With r2SCAN, we obtain for Ba2AlGe2 (space group Immm) a bulk modulus of 38 GPa.
Calculations on Ag2ZnGeTeS3 (space group Cm) with r²SCAN+rVV10 yield a bulk modulus of 62 GPa.
With r²SCAN+U, we obtain for K2MnO4 (space group Pnma) a bulk modulus of 31 GPa.
Calculations on NbIrGe (space group Pnma) with LDA yield a bulk modulus of 257 GPa.
With r²SCAN+U, we obtain for Cu5O2(AsO4)2 (space group P-1) a bulk modulus of 92 GPa.
With r2SCAN, we obtain for Nb5Cu4Si4 (space group I4/m) a bulk modulus of 194 GPa.
Calculations on CuGaSnS4 (space group I-4) with r2SCAN yield a bulk modulus of 45 GPa.
Calculations on In4As3P (space group P-43m) with r²SCAN+rVV10 yield a bulk modulus of 63 GPa.
With r²SCAN+rVV10, we obtain for Ac3In11 (space group Immm) a bulk modulus of 55 GPa.
Calculations on OsGe32Si31 (space group P-43m) with r2SCAN yield a bulk modulus of 85 GPa.
Calculations on Lu2Zn17 (space group R-3m) with r2SCAN yield a bulk modulus of 98 GPa.
Calculations on KAuCd3 (space group I4mm) with r2SCAN yield a bulk modulus of 37 GPa.